We ran r2SCAN with HSE06 band edges on the point defect W_Ba in tetragonal perovskite barium titanate (atoms exchanged with reservoirs of the pure elements) (remark: the perfect host is probably unstable at 0 K; not checked against measurements) and found that its E_form (EF at midgap) is 2.59 eV and its equilibrium charge state for a mid-gap Fermi level is 4 e.

When Ge on Si's site in FeSi-type RuSi in P213 (with the pure elements as reservoirs) is calculated with DFT-HSE06 (remark: an unsure finite-size correction; not checked against measurements), the E_form (EF at midgap) is 0.85 eV, the equilibrium charge state for a mid-gap Fermi level is 0.00 e and the defect formation energy of the 0 charge state for EF at the valence band edge is 0.85 eV.

We ran rev-vdW-DF2 with HSE06 band edges on the point defect Pt_Zr in zirconia (ZrO2) in Pca2_1 (atoms exchanged with reservoirs of the pure elements) (remark: not checked against measurements) and found that its E_form (EF at midgap) is 10.12 eV and its equilibrium charge state for a mid-gap Fermi level is 0.00 e.

When P on Sb's site in zinc-blende InSb in F-43m (with the pure elements as reservoirs) is calculated with r2SCAN+rVV10 with HSE06 band edges (remark: an unsure finite-size correction; not checked against measurements), the E_form (EF at midgap) is -0.02 eV and the equilibrium charge state for a mid-gap Fermi level is 0.00 e.

We ran DFT-HSE06 on the point defect Ce_In in indium gallium zinc oxide (ZnInGaO4) in R3m (atoms exchanged with reservoirs of the pure elements) (remark: a hybrid suits this metal reservoir poorly; not checked against measurements) and found that its E_form (EF at midgap) is -5.92 eV, its equilibrium charge state for a mid-gap Fermi level is 1 e, its defect formation energy of the +1 charge state for EF at the valence band edge is -7.44 eV and its defect formation energy of the 0 charge state for EF at the valence band edge is -4.74 eV.

When Cu on In's site in In3AlAs4 in P-43m (an ordered alloy, with the pure elements as reservoirs) is calculated with DFT-HSE06 (remark: not checked against measurements), the E_form (EF at midgap) is 1.97 eV, the equilibrium charge state for a mid-gap Fermi level is -1 e, the defect formation energy of the -1 charge state for EF at the valence band edge is 2.49 eV and the defect formation energy of the -2 charge state for EF at the valence band edge is 3.16 eV.

When the point defect Al_Hf in ordered Hf0.5Zr0.5O2 in P2_1 (ordered alloy, elemental reference states for all atomic chemical potentials) is calculated with rev-vdW-DF2 with HSE06 band edges (remark: not checked against measurements), the E_form (EF at midgap) is 3.13 eV and the equilibrium charge state for a mid-gap Fermi level is -1 e.

When the point defect Li_In in bixbyite indium oxide (Wyckoff 24d, CN = 6 (O), d_avg = 2.19 Å, μi = μi(elemental phase)) is calculated with r2SCAN with HSE06 band edges (remark: not checked against measurements), the E_form (EF at midgap) is 3.65 eV and the equilibrium charge state for a mid-gap Fermi level is 0.00 e.

We ran DFT-HSE06 on the point defect Pd_i in alpha-tin monoxide (atoms exchanged with reservoirs of the pure elements) (remark: an unsure finite-size correction; a lower state may be missing; a hybrid suits this metal reservoir poorly; not checked against measurements) and found that its E_form (EF at midgap) is 1.10 eV, its equilibrium charge state for a mid-gap Fermi level is 0.00 e and its defect formation energy of the 0 charge state for EF at the valence band edge is 1.10 eV.

We ran r2SCAN with HSE06 band edges on the point defect S_O in paratellurite (tellurium dioxide) (atoms exchanged with reservoirs of the pure elements) (remark: not checked against measurements) and found that its E_form (EF at midgap) is 2.74 eV and its equilibrium charge state for a mid-gap Fermi level is 0.00 e.

We ran rev-vdW-DF2 with HSE06 band edges on interstitial Cr in wurtzite CdSe in P63mc (with the pure elements as reservoirs) (remark: a lower state may be missing; not checked against measurements) and found that its E_form (EF at midgap) is 1.44 eV and its equilibrium charge state for a mid-gap Fermi level is 2 e.

We ran r2SCAN with HSE06 band edges on the point defect Co_Hf in monoclinic hafnium oxide (atoms exchanged with reservoirs of the pure elements) (remark: not checked against measurements) and found that its E_form (EF at midgap) is 8.26 eV and its equilibrium charge state for a mid-gap Fermi level is -2 e.